Calculated properties

formula, space group, theory, remark, E_form [eV/atom], experimental value
KAgH2F4, "I422, No. 97", DFT (PBEsol), -, -1.78, -
BaAuCuGe2, "I-4m2, No. 119", PET-OMat-S (machine-learned potential), -, -0.40, -
Hf4SiC2S, "P-6m2, No. 187", r2SCAN meta-GGA, -, -1.19, -
Sr2RhZn, "Amm2, No. 38", r2SCAN meta-GGA, -, -0.32, -
Na2OsZnC6N6, "Fm-3m, No. 225", HSE06 hybrid DFT, -, -0.04, -
CaRhNiGa2, "I-4m2, No. 119", HSE06 hybrid DFT, -, -0.64, -
KLiMgSe2, "I-4m2, No. 119", DFT (PBEsol), -, -1.26, -
ordered Sc0.2In0.4Ga0.4N, "R3m, No. 160", HSE06 hybrid DFT, -, -0.46, -
SnCuGe, F-43m, r2SCAN meta-GGA, -, 0.17, -
KRhS2, "P-3m1, No. 164", PET-MAD-S 1.6 (machine-learned potential), -, -0.97, -
Pt5SiAs, "P4/mmm, No. 123", HSE06 hybrid DFT, -, -0.39, -
Al2ScZn, "F-43m, No. 216", PET-OMat-S (machine-learned potential), -, -0.16, -
Ba2SrSiCl2, "Immm, No. 71", optB88-vdW, -, -1.62, -
LiNaGa2S4, I-4, WC, -, -1.03, -
SnHfGe2, P3m1, revTPSS, doubtful: it includes the strain energy of another functional's geometry, 0.28, -
potassium peroxide, "P63/mmc, No. 194", r2SCAN meta-GGA, -, -1.13, K2O2 (Cmce): formation enthalpy = -494.1 kJ/mol (298.15 K)